near-interface indium vacancy at the Al₂O₃/In₀.₅Ga₀.₅As(001) interface with cation termination, 3.3 Å into the In0.5Ga0.5As from interface 2, the lower cation-terminated (001) face of In0.5Ga0.5As against Al2O3, at a site bonded to 4 As
functional: DFT (r2SCAN)
remark: one site in one model; one charge is only metastable; includes a wider rearrangement of the stack; the defect moves or rebonds away from this site; the same calculation in HSE06 missed its lab check
energy of the 0/-1 transition level relative to the valence-band edge of In₀.₅Ga₀.₅As: -0.37 eV

monoclinic (P21/c) Hf0.5Zr0.5O2 with Ho on 18.8% of the cation sites and compensating vacancies on 4.69% of the O sites, stress-free, one quasi-random Hf13Zr13Ho6O61 cell
functional: DFT-LDA
remark: not checked against measurements
direction-averaged optical permittivity: 4.91

CH₄ on the bare Ge(111) (2×2) adatom–rest-atom surface, associative (non-dissociative) adsorption at 0.60 nm⁻²
functional: HSE06-D3//r2SCAN+rVV10
remark: the same calculation in r2SCAN+rVV10 missed its lab check
ΔE_ads (negative means binding): -0.22 eV

addition channel of the gas-phase MoO₂Cl₂ + HBr reaction leading to MoO(OH)BrCl₂
functional: PBE0-D3(BJ)//ωB97X-D3(BJ)
remark: not checked against measurements
298 K activation enthalpy for the singlet channel measured from the separated-reactant asymptote: 44.8 kJ mol⁻¹

zinc-blende AlAs in F-43m, vacancy of As, net spin 0 μB at charge +3 and 1 μB at charge +2
functional: DFT (r2SCAN)
remark: one charge is never the lowest (negative U); other motions may carry the capture; such barriers missed their lab check, and real ones can be far lower
non-radiative electron-capture barrier by Marcus theory, starting from charge state +3: 0.69 eV

(111) face of bare platinum, ordered monolayer of the carboxylic acid C11H5F17O2 (R-COOH → RCOO* + ½ H2, R = 1H,1H,2H,2H-perfluorodecyl), molecular coverage 3.75 nm⁻², 1 per periodic cell
functional: rev-vdW-DF2
remark: this kind of calculation missed its lab check; such changes were mostly too negative
change in work function after coating (Δφ): 0.13 eV

reaction Rh(cod)(Cp)* → Rh(Cp)* + cod* on Rh(111) precovered with 7.6 CO per nm², 1.57 nm² cell, cod: 1,5-cyclooctadiene
functional: harmonic transition-state theory on rev-vdW-DF2
remark: this method missed its lab check on clean surfaces' barriers; the barrier may be too high, as the path starts above the reactants' lowest state; any barrier to entering the layer is left out; DFT didn't follow the whole path; may be too fast, as any rise to the separated fragments isn't counted
log10 of the reactive sticking coefficient at 300 °C, neglecting site blocking by the layer: -3.4

molybdenite (MoS₂) in P6₃/mmc, hexagonal, S vacancy (VS), μ_tot(q = 0) = 0 μB, μ_tot(q = -1) = 1 μB
functional: DFT (r2SCAN)
remark: may be a broken-symmetry spin state; such energies were too low in their lab check
vertical photoluminescence energy for electron capture at charge 0: 0.28 eV
vertical photoionisation energy for electron release from charge state -1: 0.43 eV
vertical emission energy for radiative hole capture at charge state -1: 0.56 eV
vertical hole photoionization energy of the defect in charge state 0: 0.71 eV